{"formula": "monoclinic Bi₄SeS₂Te₃", "sg": "Pm", "xc": "r²SCAN50", "remark": "doubtful: it includes the strain energy of another functional's geometry", "formation energy referenced to the R3m phases of Bi₄Se₃Te₃ and Bi₄S₃Te₃ [meV/atom]": 0.322}